MgZn2O3 (space group Cm), Cm order with 50% unlike pairs by PBE (remark: doubtful: it includes the strain energy of another functional's geometry) => ΔE relative to the Cm ordered structure (44% unlike pairs) 0.248 meV/atom